Compound	System	Method	Remark	Result
a-Si3N4 with an areal density of 4.3 per nm² for NH2 and 4.3 per nm² for NH	reaction [C2H3O2]* + Hf(NMe2)4 → NMe2* + [C2H3O2]Hf(NMe2)3 (Hf(NMe2)4 = tetrakis(dimethylamido)hafnium) at a full inhibitor layer of acetic acid (bound by AcOH + NH2* → C2H3O2* + NH3; 4.3 per nm²), in-plane cell area 1.16 nm², pressure of the gas 10 Pa	transition-state theory on ωB97M-V//r2SCAN+rVV10	not checked against measurements; an unconfirmed saddle; its edge-sharing tetrahedra may be unusually reactive; one patch of a glass that a learned potential made; the slab has a lower form; with estimated vibrations	log k (base 10, k in s⁻¹) for the surface reaction from the adsorbed state at 250 °C -6.9
InGaZnO4 (amorphous, low density, 5.24 g/cm³)	O atom (neighbours Ga at 1.83 Å (which has 4 O), Ga at 1.89 Å (4 O), Zn at 1.94 Å (4 O)), pristine structure from quench run 4	r2SCAN meta-GGA	not checked against measurements; a learned potential made the glass	O 1s BE shift (initial state only) vs. mean O BE of the defect-free film -0.17 eV